{"formula": "(001)-oriented monoclinic HfO2 on amorphous SiO2", "case": "interstitial H (charge -1; 4.1 Å into the amorphous SiO2 from the interface; nearest its centre are H at 0.0 Å, Si at 1.5 Å and O at 2.5 Å) in a stack", "xc": "PBEsol on HSE06 geometries", "remark": "atoms' shifts narrowly missed their lab check; one small model of the interface", "initial-state Si 2p binding-energy shift caused by the defect (one atom 4.0 Å from the defect's centre) [eV]": -0.32, "initial-state Si 2p binding-energy shift caused by the defect (one atom 4.1 Å from the defect's centre) [eV]": -0.27}
{"formula": "fully strained Si0.5Ge0.5 epilayer on (001)-oriented silicon", "case": "Si vacancy (charge 0; 2.1 Å into the Si0.5Ge0.5 from the interface; nearest its centre are Ge at 2.0 Å, Si at 2.1 Å and Ge at 2.1 Å) in a stack", "xc": "PBEsol on HSE06 geometries", "remark": "atoms' shifts narrowly missed their lab check; one small model of the interface", "initial-state Si 2p binding-energy shift caused by the defect (one atom 3.8 Å from the defect's centre) [eV]": -0.06, "initial-state Si 2p binding-energy shift caused by the defect (mean over 4 atoms 3.9 Å from the defect's centre) [eV]": -0.09, "initial-state Ge 2p binding-energy shift caused by the defect (mean over 2 atoms 3.9 Å from the defect's centre) [eV]": -0.08, "initial-state Ge 2p binding-energy shift caused by the defect (one atom 4.0 Å from the defect's centre) [eV]": -0.09, "initial-state Ge 2p binding-energy shift caused by the defect (one atom 4.5 Å from the defect's centre) [eV]": 0.00}